Calculated properties

monoclinic SrV2O2F8 (space group C2/m, No. 12)
functional: r2SCAN+rVV10
electrons per atom (filled shells, V 3d): 2.7
band centre from the valence band top (filled shells, V 3d): -2.80 eV
electrons per atom (filled shells, O 2p): 4.4
band centre from the valence band top (filled shells, O 2p): -1.06 eV
electrons per atom (filled shells, F 2p): 5.6
band centre from the valence band top (filled shells, F 2p): -2.09 eV